Computed values

1. MgZnSe2 in Pmn2_1: HSE12s (remark: doubtful: it includes the strain energy of another functional's geometry) enthalpy of mixing ΔH_mix from the P42/mnm end members MgSe and ZnSe 10.52 meV per atom
2. RhSbSe in P2_13: TM ΔHf -0.59 eV per atom
3. Sc3YO6 in P3m1: DD-r2SCANH theoretical energy band gap 5.94 eV
4. SrMgAg2Zn2 in P-3m1: HISS cell volume per atom 22.4 A^3/atom
5. RbKCa2Sb2 in P4mm: PET-OMat-S (machine-learned potential) cell volume per atom 40.7 A^3/atom
6. PbC2O4 in C2/c: rVV10 theoretical smallest direct gap 2.780 eV
7. Ti2CuAg3 in P-6m2, biaxially strained by +0.75% in the (11-20) plane: DFT-r2SCAN DOS within ~0.2 eV of EF 0.708 states/eV per atom, strain energy 1.115 meV per atom, avg. in-plane stress (+ = tension) 1.509 GPa
8. ScBr2I in P6_3/mmc, with the lattice vectors of TlBr2I: DFT-PBEsol (remark: without LO-TO splitting) top zone-centre optical mode 149 cm⁻¹
9. ZrSnSe2Te2 in C2/m: optB88-vdW ΔHf -0.68 eV per atom
10. B-vanadia in C2/c: DFT-r2SCAN lowest Γ-point phonon frequency excluding acoustic modes (imaginary reported as negative) 103.4 cm⁻¹, average ε∞ 7.941, mean long-wavelength refractive index 2.818; vs observed: V2O5 (Pmmn): electronic permittivity = 4, refractive index = 2.42
11. scandium niobate in C2/m: DFT-PBEsol elastic Debye temperature θD 497.3 K
12. Ti2CN4 in P-3m1, with the lattice vectors of Hf2CN4: DFT-HSE06 ⟨dNN⟩ 1.668 Å, mean Ti-site bond distance (CN = 4) 2.054 Å
13. Ti2GaN in R-3m, under 5 GPa: DFT-r2SCAN cell volume per atom 12.6 A^3/atom
14. RbCl2F in P4/mmm: vdW-DF-C09 second-order elastic constant C11 34.57 GPa, second-order elastic constant C12 15.78 GPa, second-order elastic constant C13 6.07 GPa, second-order elastic constant C33 112.9 GPa, second-order elastic constant C44 -0.63 GPa
15. double antiperovskite Li6OSI2: HSE06+BSE n at 589 nm including e–h interaction 2.284
16. YCu3Al2 in P6/mmm: optB88-vdW ΔHf -0.36 eV per atom
17. CaAgCuSi2 in I-4m2, under 1.5 GPa: r2SCAN-L cell volume per atom 17.4 A^3/atom
18. HgZn3Te4 in R3m: PET-OMat-S (machine-learned potential) cell volume per atom 31.3 A^3/atom
19. Sr2Sn4SbAs3 in Cm: PET-OMAD-S (machine-learned potential) ΔHf -0.53 eV per atom
20. ScLuO3 in P-6m2: DFT-PBEsol second-order elastic constant C13 46.72 GPa, second-order elastic constant C33 459.8 GPa, second-order elastic constant C44 43.05 GPa, VRH Poisson's ratio 0.307, longitudinal sound velocity vl (polycrystalline) 6.183 km s⁻¹, transverse wave speed cT in a polycrystalline solid 3.262 km s⁻¹
21. Ir3Pt in P4/mmm: DFT-r2SCAN DOS within ~0.2 eV of EF 0.989 states/eV per atom, mean Fermi velocity ⟨vF⟩ 5.227 10⁵ m/s, direction-averaged Drude plasma frequency 8.033 eV, in-plane Drude plasma frequency 8.413 eV, intraband plasma frequency ωp (E ∥ c) 7.211 eV, ρ × λ (directional average) 4.799 10⁻¹⁶ Ω m²
22. Cu3InAl2 in P4/mmm: DFT-r2SCAN calculated density 6.937 g/cm³, ⟨dNN⟩ 2.602 Å, a-axis length 2.973 Å, cell length c 9.736 Å, average distance from the Cu site to its first coordination shell 2.780 Å
23. CdTiTeO6 in P312: SevenNet-0 (machine-learned potential) polycrystalline shear modulus in the Voigt-Reuss-Hill approximation 38.36 GPa, modulus of elasticity (Hill average) 102.6 GPa, second-order elastic constant C11 210.5 GPa, second-order elastic constant C12 110.0 GPa, second-order elastic constant C13 60.65 GPa, second-order elastic constant C33 121.5 GPa
24. TiV2SiC4 in P3m1: DFT-HSE06 ΔHf -0.07 eV per atom